Zn at the Σ11 (113)[1-10] symmetric tilt grain boundary in bcc Mo, substituting for Mo 1.1 Å from the boundary plane, one solute atom per 0.99 nm²
functional: r2SCAN meta-GGA
remark: this method missed its lab check
segregation energy from a substitutional site in bulk Mo (negative if bound): -0.42 eV